First-principles data

[Ru(C₂H₆O₇P₂)(H₂O)₄](aq) (octahedral, singlet, ligand bound by 2 phosphoryl O, protonated at alcohol O and phosphoryl O ×2; ligand, in any protonation state: 1-hydroxyethane-1,1-diphosphonate) was studied in B3LYP-D4/C-PCM with no outer waters, where its shortest Ru–phosphoryl O bond distance equals 2.140 Å, its longest Ru–O(phosphoryl) distance equals 2.145 Å, its d_min(Ru–OH2) equals 2.145 Å and its longest Ru–OH2 bond length equals 2.151 Å.